Calculated properties

ωB97M-V//PBE0-D3(BJ) predicts that the gas-phase reaction Sn(iBu)Cl3 → SnHCl3 + Me2C=CH2 (remark: not checked against measurements) has an activation enthalpy at 298 K (one step) of 261.0 kJ/mol, a Gibbs energy of activation at 298 K and 1 bar (one step) of 266 kJ/mol, a Gibbs energy of activation at 500 K and 1 bar (one step) of 268 kJ/mol and a Gibbs energy of activation at 700 K and 1 bar (one step) of 269 kJ/mol.

PBE0-D3(BJ) on r²SCAN+rVV10 geometries predicts that the reaction In-O + H2O → In-OH + H-O of one molecule with one In-O bond in vitreous InGaZnO4 (at one 2.27 Å bond picked as typical, with the attacked In bonded to 6 O, and the leaving O to 2 Ga, 1 Zn and 1 In at angles of 95°, 96° and 96° to the bond) (remark: a learned potential made the glass; the attacked bond doesn't fully break) has a computed gap of the cell at Γ (in the product) of 3.40 eV.

r²SCAN+rVV10 predicts that the etch reaction ZnF2(s) + CH3OH(g) → ZnF(OCH3)(g) + HF(g) of bulk solid ZnF2 (space group P42/mnm) has an overall reaction energy per atom removed of 3.21 eV.

scalar-relativistic r²SCAN gives the N + Na system (two neutral atoms in free space) (different orbitals for different spins, lowest state found) an expectation value of S² (0.7 Å apart) of 0.00, an expectation value of S² (0.8 Å apart) of 0.00, an expectation value of S² (0.9 Å apart) of 0.00, an expectation value of S² (1 Å apart) of 0.00, an expectation value of S² (1.1 Å apart) of 0.00 and an expectation value of S² (1.2 Å apart) of 0.00.

RPBE predicts that near-interface regular Al–O bond, a-Al2O3 on a-InGaZn4O7 (1.3 Å into the amorphous Al2O3 from interface 2, total charge 0, reaction: among the atoms of Al-O + HF, a step that breaks Ga-O, In-O, Zn-F, Zn-O, O-Al, O-H, Al-O and Al-O and forms In-O, Zn-O, O-Al, O-H, O-Al, Al-O, Al-F and Al-F) (remark: one path at one site in one model; not checked against measurements) has a reaction energy (final less initial state) of 0.08 eV.

r²SCAN+rVV10 gives Mo(CO)6 adsorbed on hydroxylated monoclinic ZrO2(-111), with 4.5 bridging OH per nm² (coverage 0.75 per nm², intact) (remark: not checked against measurements) an adsorption energy (negative if bound) of -0.72 eV.

r²SCAN gives a Zn atom (bonded to 4 O; 3.42 Å from the defect) at interstitial H (charge -1; as H on metal; nearest metals Zn at 1.6 Å, Zn at 1.9 Å, Zn at 2.1 Å, Zn at 2.3 Å and Zn at 3.0 Å) in amorphous mixed oxide of indium, gallium and zinc in the atomic proportions 2:1:3 (remark: not checked against measurements; a learned potential made the glass; usually not the lowest form at this charge; without the cell's charged background, about 0.2 eV higher per unit of positive charge; with the core hole its sign may differ) an initial-state Zn 1s binding-energy shift (relative to its element's mean in the defect-free film) of -0.10 eV and an initial-state Zn 1s binding-energy shift (relative to the same atom without the defect) of -0.02 eV.

r²SCAN+rVV10//rev-vdW-DF2 gives the elementary step CH3NC(CH2)N* + * → CH2CN* + CH3N* on Al-terminated RuAl(100) (remark: the same calculation in rev-vdW-DF2 missed its lab check) an activation barrier from the adsorbed reactant of 1.55 eV.

HSE06 predicts that an O vacancy near the interface of orthorhombic Hf0.5Zr0.5O2(100) on amorphous SiO2 (d = 4.5 Å from interface 2 into the orthorhombic Hf0.5Zr0.5O2 layer, nearest neighbours 1 Hf, 2 Zr) (remark: one site in one model; this method missed its lab check) has an isotropic Zr-91 hyperfine coupling of the atom with the most spin (charge state -1) of 36.2 MHz.

a collision-limit estimate on PBE0-D3(BJ) gives the gas-phase reaction Nb(vinyl)F4 → NbF4 + vinyl (remark: not checked against measurements) a log10 of an upper bound on the high-pressure rate constant in s⁻¹ (200 °C) of -9.3, a log10 of an upper bound on the high-pressure rate constant in s⁻¹ (300 °C) of -4.4 and a log10 of an upper bound on the high-pressure rate constant in s⁻¹ (400 °C) of -0.9.

r²SCAN predicts that the Σ7 (111) twist grain boundary in fcc Ag (remark: not checked against measurements) has a work of separation of 1.63 J/m².

PBEsol predicts that random substitution of ruthenium by silicon in ruthenium silicide (RuSi) (space group Pm-3m) (concentration 12% on the ruthenium sublattice, 6.1 per 100 sites overall) (remark: many defects may have changed form on relaxing; not fully relaxed) has a shortest distance from Ru to the nearest Ru of 2.82 Å, a shortest distance from Ru to the nearest Si of 2.31 Å and a shortest distance from Si to the nearest Si of 2.25 Å.